DFT results

compound, symmetry, system, theory, remark, result
Se4Ta2Te2W, "P3m1, #156", "S-for-Te substitution (site 1 of 2), substituted fraction x = 1/8", MS-PBEl, doubtful: it includes the strain energy of another functional's geometry, substitution energy -0.85 eV
K2NbO6Sn, "Fm-3m, #225", "neutral Nb antisite on the Sn site, 40-atom supercell, elemental reference states", r2SCAN+rVV10, -, E_form -6.28 eV